Calculated properties

monoclinic Zn2TiF8 (zinc titanium fluoride) in C2/m, No. 12, conduction-band electrons by r2SCAN with spin–orbit coupling (remark: The electrons are so heavy that they may hop rather than move in bands, which the calculation assumes) -> thermopower S with 1e+18 carriers/cm³ at room temperature -718 μV K⁻¹, thermopower S with 1e+19 carriers/cm³ at room temperature -520 μV K⁻¹, thermopower S with 1e+20 carriers/cm³ at room temperature -324 μV K⁻¹, thermopower S with 1e+21 carriers/cm³ at room temperature -145 μV K⁻¹
triclinic Ca2Bi2O5 (calcium bismuth oxide) in P-1, No. 2, conduction-band electrons by r2SCAN with spin–orbit coupling -> thermopower S with 1e+18 carriers/cm³ at room temperature -634 μV K⁻¹, thermopower S with 1e+19 carriers/cm³ at room temperature -436 μV K⁻¹, thermopower S with 1e+20 carriers/cm³ at room temperature -236 μV K⁻¹, thermopower S with 1e+21 carriers/cm³ at room temperature -21 μV K⁻¹
Ag2CdGeTe3Se in Cm, electrons by HSE06 with spin–orbit coupling -> thermopower S with 1e+18 carriers/cm³ at room temperature -199 μV K⁻¹, thermopower S with 1e+19 carriers/cm³ at room temperature -77 μV K⁻¹, thermopower S with 1e+20 carriers/cm³ at room temperature -50 μV K⁻¹
monoclinic sodium antimony disulfide in C2/c, No. 15, holes by HSE06 with spin–orbit coupling -> thermopower S with 1e+18 carriers/cm³ at room temperature 384 μV K⁻¹, thermopower S with 1e+19 carriers/cm³ at room temperature 196 μV K⁻¹, thermopower S with 1e+20 carriers/cm³ at room temperature 63 μV K⁻¹
BaAg2TiSe3S in P1, holes by r2SCAN with spin–orbit coupling (remark: The undoped crystal's own electrons and holes change the coefficient by 10 μV/K or more up to 10¹⁸ per cm³ at 900 K, and the second set's often at heavier doping and lower temperature too. Those values hang on the gap, and on giving electrons and holes the same relaxation time. r2SCAN usually makes a gap too narrow. HSE06 gives these bands a gap of 1.33 eV) -> thermopower S with 1e+18 carriers/cm³ at room temperature 400 μV K⁻¹, thermopower S with 1e+19 carriers/cm³ at room temperature 210 μV K⁻¹, thermopower S with 1e+20 carriers/cm³ at room temperature 68 μV K⁻¹
alpha-gallium oxide in R-3c, No. 167, conduction-band electrons by r2SCAN with spin–orbit coupling -> thermopower S with 1e+18 carriers/cm³ at room temperature -318 μV K⁻¹, thermopower S with 1e+19 carriers/cm³ at room temperature -139 μV K⁻¹, thermopower S with 1e+20 carriers/cm³ at room temperature -37 μV K⁻¹
orthorhombic SrCuScSeS2 in Cmcm, No. 63, holes by HSE06 with spin–orbit coupling -> thermopower S with 1e+18 carriers/cm³ at room temperature 462 μV K⁻¹, thermopower S with 1e+19 carriers/cm³ at room temperature 270 μV K⁻¹, thermopower S with 1e+20 carriers/cm³ at room temperature 121 μV K⁻¹, thermopower S with 1e+21 carriers/cm³ at room temperature 52 μV K⁻¹
HgS in P63/m, electrons by r2SCAN with spin–orbit coupling (remark: The undoped crystal's own electrons and holes change the coefficient by 10 μV/K or more up to 10¹⁸ per cm³ at 300 K, up to 10¹⁹ at 600 K and up to 10¹⁹ at 900 K, and the second set's often at heavier doping and lower temperature too. Those values hang on the gap, and on giving electrons and holes the same relaxation time. r2SCAN usually makes a gap too narrow. HSE06 gives these bands a gap of 0.67 eV) -> thermopower S with 1e+18 carriers/cm³ at room temperature -143 μV K⁻¹, thermopower S with 1e+19 carriers/cm³ at room temperature -58 μV K⁻¹
N2H9InP2O8 in Fdd2, holes by HSE06 with spin–orbit coupling (remark: The holes are so heavy that they may hop rather than move in bands, which the calculation assumes) -> thermopower S with 1e+18 carriers/cm³ at room temperature 786 μV K⁻¹, thermopower S with 1e+19 carriers/cm³ at room temperature 587 μV K⁻¹, thermopower S with 1e+20 carriers/cm³ at room temperature 388 μV K⁻¹, thermopower S with 1e+21 carriers/cm³ at room temperature 184 μV K⁻¹
Bi2S3 in R-3m, holes by r2SCAN with spin–orbit coupling (remark: The undoped crystal's own electrons and holes change the coefficient by 10 μV/K or more up to 10¹⁹ per cm³ at 600 K and up to 10²⁰ at 900 K, and the second set's often at heavier doping and lower temperature too. Those values, of which some even have their sign reversed, hang on the gap, and on giving electrons and holes the same relaxation time. r2SCAN usually makes a gap too narrow. HSE06 gives these bands a gap of 0.61 eV) -> thermopower S with 1e+18 carriers/cm³ at room temperature 477 μV K⁻¹, thermopower S with 1e+19 carriers/cm³ at room temperature 294 μV K⁻¹, thermopower S with 1e+20 carriers/cm³ at room temperature 185 μV K⁻¹, thermopower S with 1e+21 carriers/cm³ at room temperature 75 μV K⁻¹
monoclinic NaInCr2O8·2H2O in C2/m, No. 12, conduction-band electrons by HSE06 with spin–orbit coupling -> thermopower S with 1e+18 carriers/cm³ at room temperature -748 μV K⁻¹, thermopower S with 1e+19 carriers/cm³ at room temperature -549 μV K⁻¹, thermopower S with 1e+20 carriers/cm³ at room temperature -352 μV K⁻¹, thermopower S with 1e+21 carriers/cm³ at room temperature -160 μV K⁻¹
barylite-1O (BaBe2Si2O7), conduction-band electrons by HSE06 with spin–orbit coupling -> thermopower S with 1e+18 carriers/cm³ at room temperature -389 μV K⁻¹, thermopower S with 1e+19 carriers/cm³ at room temperature -199 μV K⁻¹, thermopower S with 1e+20 carriers/cm³ at room temperature -61 μV K⁻¹
monoclinic AgAuTe4 (silver gold telluride) in P2/c, No. 13, holes by HSE06 with spin–orbit coupling -> thermopower S with 1e+18 carriers/cm³ at room temperature 66 μV K⁻¹, thermopower S with 1e+19 carriers/cm³ at room temperature 196 μV K⁻¹, thermopower S with 1e+20 carriers/cm³ at room temperature 88 μV K⁻¹, thermopower S with 1e+21 carriers/cm³ at room temperature 34 μV K⁻¹
hexagonal ErAgSi (erbium silver silicide) in P-62m, No. 189, conduction-band electrons by HSE06 -> thermopower S with 1e+18 carriers/cm³ at room temperature -18 μV K⁻¹, thermopower S with 1e+19 carriers/cm³ at room temperature -18 μV K⁻¹, thermopower S with 1e+20 carriers/cm³ at room temperature -19 μV K⁻¹, thermopower S with 1e+21 carriers/cm³ at room temperature -13 μV K⁻¹
AgBiSnS3 in P21/m, electrons by r2SCAN with spin–orbit coupling (remark: The undoped crystal's own electrons and holes change the coefficient by 10 μV/K or more up to 10¹⁸ per cm³ at 900 K, and the second set's often at heavier doping and lower temperature too. Those values hang on the gap, and on giving electrons and holes the same relaxation time. r2SCAN usually makes a gap too narrow. HSE06 gives these bands a gap of 1.23 eV) -> thermopower S with 1e+18 carriers/cm³ at room temperature -539 μV K⁻¹, thermopower S with 1e+19 carriers/cm³ at room temperature -342 μV K⁻¹, thermopower S with 1e+20 carriers/cm³ at room temperature -160 μV K⁻¹, thermopower S with 1e+21 carriers/cm³ at room temperature -65 μV K⁻¹
tetragonal La2AgCuO2S2 in P-4m2, No. 115, conduction-band electrons by HSE06 with spin–orbit coupling -> thermopower S with 1e+18 carriers/cm³ at room temperature -368 μV K⁻¹, thermopower S with 1e+19 carriers/cm³ at room temperature -182 μV K⁻¹, thermopower S with 1e+20 carriers/cm³ at room temperature -55 μV K⁻¹
rhombohedral Ag3SF in R3, No. 146, holes by r2SCAN with spin–orbit coupling (remark: The undoped crystal's own electrons and holes change the coefficient by 10 μV/K or more up to 10¹⁸ per cm³ at 600 K and up to 10¹⁹ at 900 K, and the second set's often at heavier doping and lower temperature too. Those values, of which some even have their sign reversed, hang on the gap, and on giving electrons and holes the same relaxation time. r2SCAN usually makes a gap too narrow. HSE06 gives these bands a gap of 1.43 eV) -> thermopower S with 1e+18 carriers/cm³ at room temperature 638 μV K⁻¹, thermopower S with 1e+19 carriers/cm³ at room temperature 440 μV K⁻¹, thermopower S with 1e+20 carriers/cm³ at room temperature 246 μV K⁻¹, thermopower S with 1e+21 carriers/cm³ at room temperature 91 μV K⁻¹
trigonal SrAg2Te2 (strontium silver telluride) in P-3m1, No. 164, holes by r2SCAN with spin–orbit coupling -> thermopower S with 1e+18 carriers/cm³ at room temperature 374 μV K⁻¹, thermopower S with 1e+19 carriers/cm³ at room temperature 203 μV K⁻¹, thermopower S with 1e+20 carriers/cm³ at room temperature 107 μV K⁻¹, thermopower S with 1e+21 carriers/cm³ at room temperature 30 μV K⁻¹
tetragonal Pb3Ti2O7 (lead titanium oxide) in I4/mmm, No. 139, holes by HSE06 with spin–orbit coupling -> thermopower S with 1e+18 carriers/cm³ at room temperature 536 μV K⁻¹, thermopower S with 1e+19 carriers/cm³ at room temperature 338 μV K⁻¹, thermopower S with 1e+20 carriers/cm³ at room temperature 149 μV K⁻¹, thermopower S with 1e+21 carriers/cm³ at room temperature 27 μV K⁻¹
hexagonal WMoSe4 (tungsten molybdenum selenide) in P-6m2, No. 187, conduction-band electrons by HSE06 with spin–orbit coupling -> thermopower S with 1e+18 carriers/cm³ at room temperature -561 μV K⁻¹, thermopower S with 1e+19 carriers/cm³ at room temperature -366 μV K⁻¹, thermopower S with 1e+20 carriers/cm³ at room temperature -192 μV K⁻¹, thermopower S with 1e+21 carriers/cm³ at room temperature -70 μV K⁻¹
tetragonal ZrSnO4 (zirconium tin oxide) in I-4m2, No. 119, holes by r2SCAN with spin–orbit coupling -> thermopower S with 1e+18 carriers/cm³ at room temperature 711 μV K⁻¹, thermopower S with 1e+19 carriers/cm³ at room temperature 513 μV K⁻¹, thermopower S with 1e+20 carriers/cm³ at room temperature 321 μV K⁻¹, thermopower S with 1e+21 carriers/cm³ at room temperature 166 μV K⁻¹
rhombohedral Zn3GaB6PO12 in R3m, No. 160, conduction-band electrons by HSE06 with spin–orbit coupling -> thermopower S with 1e+18 carriers/cm³ at room temperature -423 μV K⁻¹, thermopower S with 1e+19 carriers/cm³ at room temperature -232 μV K⁻¹, thermopower S with 1e+20 carriers/cm³ at room temperature -81 μV K⁻¹, thermopower S with 1e+21 carriers/cm³ at room temperature -33 μV K⁻¹
trigonal MgCdTe2 (magnesium cadmium telluride) in P3m1, No. 156, conduction-band electrons by HSE06 with spin–orbit coupling -> thermopower S with 1e+18 carriers/cm³ at room temperature -248 μV K⁻¹, thermopower S with 1e+19 carriers/cm³ at room temperature -90 μV K⁻¹, thermopower S with 1e+20 carriers/cm³ at room temperature -24 μV K⁻¹
orthorhombic Ba5SeS4 in Immm, No. 71, holes by HSE06 with spin–orbit coupling -> thermopower S with 1e+18 carriers/cm³ at room temperature 594 μV K⁻¹, thermopower S with 1e+19 carriers/cm³ at room temperature 399 μV K⁻¹, thermopower S with 1e+20 carriers/cm³ at room temperature 220 μV K⁻¹, thermopower S with 1e+21 carriers/cm³ at room temperature 73 μV K⁻¹
AgCuGa2Se4 in I-4, electrons by HSE06 with spin–orbit coupling -> thermopower S with 1e+18 carriers/cm³ at room temperature -223 μV K⁻¹, thermopower S with 1e+19 carriers/cm³ at room temperature -78 μV K⁻¹, thermopower S with 1e+20 carriers/cm³ at room temperature -22 μV K⁻¹
rhombohedral alite (tricalcium silicate), conduction-band electrons by HSE06 with spin–orbit coupling -> thermopower S with 1e+18 carriers/cm³ at room temperature -398 μV K⁻¹, thermopower S with 1e+19 carriers/cm³ at room temperature -208 μV K⁻¹, thermopower S with 1e+20 carriers/cm³ at room temperature -66 μV K⁻¹
2H-molybdenum disulfide, conduction-band electrons by HSE06 with spin–orbit coupling -> thermopower S with 1e+18 carriers/cm³ at room temperature -633 μV K⁻¹, thermopower S with 1e+19 carriers/cm³ at room temperature -435 μV K⁻¹, thermopower S with 1e+20 carriers/cm³ at room temperature -241 μV K⁻¹, thermopower S with 1e+21 carriers/cm³ at room temperature -81 μV K⁻¹
lisiguangite (BiCuPtS3), conduction-band electrons by HSE06 with spin–orbit coupling -> thermopower S with 1e+18 carriers/cm³ at room temperature -460 μV K⁻¹, thermopower S with 1e+19 carriers/cm³ at room temperature -264 μV K⁻¹, thermopower S with 1e+20 carriers/cm³ at room temperature -98 μV K⁻¹, thermopower S with 1e+21 carriers/cm³ at room temperature -62 μV K⁻¹
hexagonal Y3Rh9Sn3Si2 (yttrium rhodium tin silicide) in P-62m, No. 189, holes by r2SCAN with spin–orbit coupling (remark: The undoped crystal's own electrons and holes change the coefficient by 10 μV/K or more up to 10²¹ per cm³ at 300 K, up to 10²¹ at 600 K and up to 10²¹ at 900 K, and the second set's often at heavier doping and lower temperature too. Those values, of which some even have their sign reversed, hang on the overlap, and on giving electrons and holes the same relaxation time. HSE06 gives these bands no gap) -> thermopower S with 1e+18 carriers/cm³ at room temperature -7 μV K⁻¹, thermopower S with 1e+19 carriers/cm³ at room temperature -7 μV K⁻¹, thermopower S with 1e+20 carriers/cm³ at room temperature -5 μV K⁻¹, thermopower S with 1e+21 carriers/cm³ at room temperature 7 μV K⁻¹
inverse spinel Zn2SnO4 in Imma, holes by HSE06 with spin–orbit coupling -> thermopower S with 1e+18 carriers/cm³ at room temperature 733 μV K⁻¹, thermopower S with 1e+19 carriers/cm³ at room temperature 534 μV K⁻¹, thermopower S with 1e+20 carriers/cm³ at room temperature 337 μV K⁻¹, thermopower S with 1e+21 carriers/cm³ at room temperature 140 μV K⁻¹
scheelite-type silver pertechnetate, holes by r2SCAN with spin–orbit coupling -> thermopower S with 1e+18 carriers/cm³ at room temperature 780 μV K⁻¹, thermopower S with 1e+19 carriers/cm³ at room temperature 582 μV K⁻¹, thermopower S with 1e+20 carriers/cm³ at room temperature 384 μV K⁻¹, thermopower S with 1e+21 carriers/cm³ at room temperature 188 μV K⁻¹
monoclinic Ag2Al2SeS3 in C2, No. 5, holes by HSE06 with spin–orbit coupling -> thermopower S with 1e+18 carriers/cm³ at room temperature 693 μV K⁻¹, thermopower S with 1e+19 carriers/cm³ at room temperature 495 μV K⁻¹, thermopower S with 1e+20 carriers/cm³ at room temperature 305 μV K⁻¹, thermopower S with 1e+21 carriers/cm³ at room temperature 139 μV K⁻¹